[r2SCAN] ZrTe2 (zirconium telluride) (space group Pnma, no. 62): bulk modulus = 50 GPa
[r2SCAN] eta-CFe2: bulk modulus = 238 GPa
[r2SCAN+rVV10] Cs6WO4TeF2 (space group F-43m): bulk modulus = 23 GPa
[r2SCAN] Pb2Sc12N8S3 (space group P-6m2): bulk modulus = 125 GPa
[r2SCAN] Zr2Fe3Ni intermetallic (space group P63/mmc, no. 194): bulk modulus = 143 GPa
[r2SCAN] BaKO6ScW (space group P42/mmc, no. 131): bulk modulus = 160 GPa
[r2SCAN] Mg2Ni3Pt intermetallic (space group P63/mmc, no. 194): bulk modulus = 147 GPa
[r2SCAN] Zn2(C2H8N2)(HPO3)2 (space group P21/c, no. 14): bulk modulus = 36 GPa
[r2SCAN+rVV10] Li3W2N5 (lithium tungsten nitride) (space group Cmc21, no. 36): bulk modulus = 71 GPa
[r2SCAN+rVV10] SrLaInS4 (space group P21): bulk modulus = 43 GPa
[r2SCAN] O2SeTh2 (space group P-3m1, no. 164): bulk modulus = 132 GPa
[r2SCAN] Sc11Ge10 (scandium germanide) (space group I4/mmm, no. 139): bulk modulus = 92 GPa